{"formula": "AuSnSb", "sg": "F-43m", "xc": "r²SCAN", "bulk modulus B [GPa]": 74}
{"formula": "TiVCu", "sg": "Cmmm", "case": "in the unit cell of HfTiCu", "xc": "r²SCAN", "remark": "doubtful", "bulk modulus B [GPa]": 50}
{"formula": "Co₃Ni₅", "sg": "Pmm2", "xc": "SevenNet-0 (machine-learned potential)", "bulk modulus B [GPa]": 179}
{"formula": "Cd₂HgS₃", "sg": "P3m1", "xc": "Stillinger-Weber (force field)", "bulk modulus B [GPa]": 63}
{"formula": "Pd9NiSn2", "sg": "P4/mmm", "xc": "PET-OMat-S (machine-learned potential)", "bulk modulus B [GPa]": 151}
{"formula": "Sr2AuAsO6", "sg": "C2/m", "xc": "r²SCAN", "bulk modulus B [GPa]": 127}
{"formula": "TaHg₃", "sg": "P-6m2", "case": "in the unit cell of TaAu₃", "xc": "HSE", "bulk modulus B [GPa]": 219}
{"formula": "Sr₂AgO₂I", "sg": "R-3m", "xc": "SOGGA", "bulk modulus B [GPa]": 50}
{"formula": "Sc2NiCu2", "sg": "I4/mmm", "xc": "GGA-PBEsol", "bulk modulus B [GPa]": 117}
{"formula": "PdCuBiSeS", "sg": "Cmc2₁", "xc": "SevenNet-0 (machine-learned potential)", "bulk modulus B [GPa]": 64}
{"formula": "Pb₃HgSSe₃", "sg": "Cm", "xc": "MACE-MPA-0 (machine-learned potential)", "bulk modulus B [GPa]": 22}
{"formula": "ordered GaP₀.₅Sb₀.₅", "sg": "P3m1", "xc": "GGA-PBEsol", "bulk modulus B [GPa]": 63}
{"formula": "RhIn₃", "sg": "Pnma", "xc": "MACE-MPA-0 (machine-learned potential)", "bulk modulus B [GPa]": 81}
{"formula": "BaIrCu2", "sg": "R-3m", "case": "on the lattice of BaNiCu2", "xc": "PET-OMat-S (machine-learned potential)", "bulk modulus B [GPa]": 81}
{"formula": "Au2N2C2SO", "sg": "Pm", "xc": "rev-vdW-DF2", "bulk modulus B [GPa]": 14}
{"formula": "MgPd₅Ag₂", "sg": "I4/mmm", "xc": "GGA-PBEsol", "bulk modulus B [GPa]": 155}